Simulation summary

compound, case, theory, remark, d(Mo–H) [Å], shortest Mo–Mo bond [Å], longest Mo-Mo bond distance [Å], Mo(surface)-Si(adsorbate) bond distance [Å]
Mo(110) (clean surface), "surface Mo atom (bonded to H and 10 Mo, and to Si of the adsorbate; level with the adsorbate-free surface's top heavy atom; one of 3 alike) beside intact adsorbed SiH3Cl, coverage 0.89 per nm²", r²SCAN+rVV10, "at best metastable, as a reacted form is lower", 1.81, 2.70, 3.19, 2.49